Computed values

r²SCAN gives Ag at the bcc W Σ5 (210)[001] symmetric tilt GB (solute on the W site 0.3 Å away from the interface plane, boundary area of 0.90 nm² per solute atom) (remark: this method missed its lab check) a segregation energy relative to a substitutional site in bulk W (negative = favorable segregation) of -1.11 eV.